Calculated properties

When a neutral In vacancy (VIn) (site 2 of 4) in As5In6N (Cm) (36-atom cell, from the pure elements) is calculated with GGA-PBEsol, the formation enthalpy is 2.97 eV. We ran LDA on neutral interstitial S (S_i) in BrHK2S (P2_1/m) (40-atom cell, from the pure elements) (remark: doubtful: it includes the strain energy of another functional's geometry) and found that its formation enthalpy is 0.26 eV. We ran r2SCAN+rVV10 on a neutral Mn vacancy (VMn) in CGaMnTi (P-6m2) (32-atom cell, from the pure elements) (remark: doubtful: it includes the strain energy of another functional's geometry) and found that its formation enthalpy is 2.68 eV. We ran GGA-PBEsol on a neutral Al vacancy (VAl) (next to 4 Al, 9 Co and 1 Cu) in Al2Co3Cu (P4mm) (24-atom cell, from the pure elements) and found that its formation enthalpy is 3.30 eV. We ran GGA-PBEsol on a neutral O interstitial in CrMn2Pt (P4/mmm) (32-atom cell, from the pure elements) (remark: doubtful) and found that its formation enthalpy is -2.81 eV. When a neutral Cd vacancy (VCd) in CdClF2Tl (P4mm) (30-atom cell, from the pure elements) is calculated with rVV10, the formation enthalpy is 3.90 eV. When a neutral C-on-S antisite (site 2 of 2) in Y8CSe3S4 (R-3m) (32-atom cell, from the pure elements) is calculated with r2SCAN+SOC (remark: doubtful: it includes the strain energy of another functional's geometry), the formation enthalpy is 2.55 eV. We ran HSE on a neutral Ga vacancy (VGa) in GaIr2 (P2/m) (24-atom cell, Ga-rich) (remark: doubtful: it includes the strain energy of another functional's geometry) and found that its formation enthalpy is 3.16 eV. We ran PET-OMat-S (machine-learned potential) on a neutral Cu vacancy (VCu) (site 1 of 5) in Cu10InLa (Pmmm) (24-atom cell, from the pure elements) and found that its formation enthalpy is 0.61 eV. We ran HSE on a neutral Ag vacancy (VAg) (site 3 of 3) in Ag4Sn3Sr2Zn (P-4m2) (30-atom cell, from the pure elements) (remark: doubtful: it includes the strain energy of another functional's geometry) and found that its formation enthalpy is 0.32 eV. When a neutral P vacancy (VP) in P3Sc7 (P6_3mc) (40-atom cell, Sc-rich) is calculated with PET-MAD-S 1.6 (machine-learned potential), the formation enthalpy is 0.56 eV. When a neutral Ti vacancy (VTi) (next to 6 Al and 6 Ti) in Al3CuTi2 (P3m1) (24-atom cell, from the pure elements) is calculated with MACE-MPA-0 (machine-learned potential), the formation enthalpy is 2.06 eV. We ran PET-OMAD-S (machine-learned potential) on a neutral C vacancy (VC) (site 8 of 9) in C9Ge5Si2 (Pm) (32-atom cell, from the pure elements) and found that its formation enthalpy is -0.11 eV. When a neutral Mg vacancy (VMg) (8-fold site) in Mg4Rh5Zn (P4/mmm) (40-atom cell, from the pure elements) is calculated with r²SCAN, the formation enthalpy is 3.39 eV. When a neutral Pd vacancy (VPd) (site 1 of 4) in HfPd9Sn2 (P4/mmm) (24-atom cell, from the pure elements) is calculated with HSE (remark: doubtful: it includes the strain energy of another functional's geometry), the formation enthalpy is 2.43 eV. We ran GGA-PBEsol on a neutral Ti vacancy (5-fold site) in BaTi2AlO6 (Cm) (30-atom cell, from the pure elements) and found that its formation enthalpy is 4.60 eV. When a neutral Ge-on-Al antisite (GeAl) in Al4FeGe2Y2 (I4/mmm) (36-atom cell, from the pure elements) is calculated with PET-OMat-S (machine-learned potential), the formation enthalpy is 0.29 eV. When a neutral Te vacancy (VTe) in Hg4S2SeTe (I-42m) (32-atom cell, from the pure elements) is calculated with HSE (remark: doubtful: it includes the strain energy of another functional's geometry), the formation enthalpy is 1.36 eV. When a neutral C vacancy (VC) (site 2 of 3) in B2BeC2 (Pmmn) (40-atom cell, from the pure elements) is calculated with GGA-PBEsol, the formation enthalpy is 4.36 eV. When a neutral Ga-on-Na antisite (GaNa) (site 1 of 2) in GaI4Na3 (I4/mmm) (32-atom cell, from the pure elements) is calculated with HSE (remark: doubtful: it includes the strain energy of another functional's geometry), the formation enthalpy is 2.12 eV. We ran HSE06+D3(BJ) on a neutral O vacancy (next to 3 Cd and 1 Sn) in CdSnO2 (P1) (24-atom cell, from the pure elements) (remark: doubtful: it includes the strain energy of another functional's geometry) and found that its formation enthalpy is 3.64 eV. When a neutral Li interstitial in Rb2KOCl (Cmcm) (30-atom cell, from the pure elements) is calculated with LDA (remark: doubtful: it includes the strain energy of another functional's geometry), the formation enthalpy is -0.27 eV. We ran GGA-PBEsol on a neutral Si vacancy (VSi) in CaCoIrSi2 (I-4m2) (25-atom cell, from the pure elements) and found that its formation enthalpy is 3.82 eV. We ran r²SCAN on a neutral O vacancy in layered antiperovskite Li7O2Br3 (I4/mmm) (24-atom cell, from the pure elements) and found that its formation enthalpy is 6.98 eV.